DFT results

PET-OMat-S (machine-learned potential) run on ordered Cd0.2Hg0.6Zn0.2S in R3m, No. 160 finished: formation energy per atom = -0.3 eV per atom
hybrid DFT (HSE06) run on ordered Sn0.6Ge0.2Si0.2 in R3m, No. 160 finished: formation energy per atom = 0.1 eV per atom